Computed values

formula; symmetry; system; theory; remark; maximum zone-center phonon frequency (no LO-TO splitting) [cm⁻¹]
ordered Sn0.5Si0.125Ge0.375; Cm; +0.5% uniaxial strain along [001]; GFN1-xTB (tight binding); without LO-TO splitting; 371
Cs2ScO6Cl; Fm-3m; -; DFT-PBEsol; without LO-TO splitting; 411
MnNi7; Fm-3m; -2.25% biaxial strain in the (001) plane; DFT (r2SCAN); without LO-TO splitting; 335
CsRbLi4BiSb; Pmm2; at 4 GPa; DFT (r2SCAN); without LO-TO splitting; 439
HfAu2; I4/mmm; -; PET-OMAD-S (machine-learned potential); without LO-TO splitting; 137
ordered HfSe1.5Te0.5; P3m1; -; rVV10; without LO-TO splitting; 209
HfGeTe; P4/nmm; -; DFT-PBEsol; without LO-TO splitting; 210
AgCuIn2S4; I-4; -; DFT (r2SCAN); without LO-TO splitting; 319
ordered PbSe0.5S0.25Te0.25; Cm; -1% uniaxial strain along [001]; DFT (r2SCAN); without LO-TO splitting; 171
Ni2AuSn2; P3m1; at 9 GPa; hybrid DFT (HSE06); without LO-TO splitting; 267
YGaAl3N5; Imm2; +1% biaxial strain in the (100) plane; DFT-PBEsol; without LO-TO splitting; 762
IrAgCu2; P2/m; -; DFT-PBEsol; without LO-TO splitting; 248
AuCa; Cmcm; -; BEEF-vdW; "doubtful: it relaxed to a cell whose proportions differ from the given one's by over 8%; without LO-TO splitting"; 172
Ag3TaSSe3; R3m; -2.25% biaxial strain in the (0001) plane; DFT (r2SCAN); without LO-TO splitting; 385
In4AlP4As; I-4m2; at 1 GPa; GFN1-xTB (tight binding); without LO-TO splitting; 383
ordered Sr0.5Ca0.5Sc2O4; F-43m; +2.25% biaxial strain in the (110) plane, other dimensions held; DFT (r2SCAN); without LO-TO splitting; 616
ZrAuAl; P6_3/mmc; +1.5% uniaxial strain along [11-20]; PET-OMAD-S (machine-learned potential); without LO-TO splitting; 320
Nb2AlC; R3m; -; DFT-PBEsol; without LO-TO splitting; 653
Ga2AlN3; Cmc2_1; -; DFT (r2SCAN); without LO-TO splitting; 718
MnRu2Sb; Fm-3m; -; hybrid DFT (HSE06); without LO-TO splitting; 243
SrAg2S2; I41/amd; +2% uniaxial strain along [110], other dimensions held; PET-OMat-S (machine-learned potential); without LO-TO splitting; 327
K5AgO2Po; P4/mmm; -; r²SCAN+D3(BJ)-ATM; without LO-TO splitting; 535
YZrIr2Al; I-4m2; +1.2% uniaxial strain along [001]; DFT (r2SCAN); without LO-TO splitting; 339
CaPtAu2; P4/mmm; -; rev-vdW-DF2; without LO-TO splitting; 244